| formula | symmetry | system | theory | result | measured |
|---|---|---|---|---|---|
| W<sub>3</sub>O<sub>5</sub>Se<sub>4</sub> | Amm2 | P = 0.5 GPa | rev-vdW-DF2 | calculated band gap 0.0 eV | - |
| ruthenium palladium nickel silicide (RuPdNiSi<sub>6</sub>) | P3m1 | - | LDA | formation energy -0.4 eV per atom | - |
| sphalerite-type cadmium telluride | - | uniaxial [111] strain of +2.4% | PW91 | calculated smallest direct gap 0.565 eV | unstrained CdTe (β, F-43m): band gap = 1.44 eV (300 K) |
| Ta<sub>4</sub>Mo<sub>2</sub>RuCo intermetallic | R-3m | +1% (0001) biaxial strain | MACE-MPA-0 (machine-learned potential) | volume 16 Å³ per atom | - |